{"compound": "Cu on Ti's site in amorphous Ti42C17N41", "system": "mean over sites", "method": "DFT (r2SCAN)", "remark": "not checked against measurements; a learned potential made the glass; some hops differ from the host atom's; only 2 sites gave a value; sites were chosen for an easy hop of the host's atom", "dopant–vacancy pair binding energy, adjacent Ti vacancy, positive if attractive [eV]": 0.28}
{"compound": "substitutional Au on the Ti site in amorphous Ti35Al15N50", "system": "average over sites", "method": "PBEsol on r2SCAN geometries", "remark": "not checked against measurements; a learned potential made the glass; some hops differ from the host atom's; only 1 site gave a value; sites were chosen for an easy hop of the host's atom", "dopant–vacancy pair binding energy, adjacent Ti vacancy, positive if attractive [eV]": -0.11, "excess activation energy of vacancy-mediated hopping over Ti's own (hop barrier difference less vacancy binding) [eV]": -0.11}